- GaInSe3 [Cmc21]: HSE06+D3 theoretical bandgap energy 1.9 eV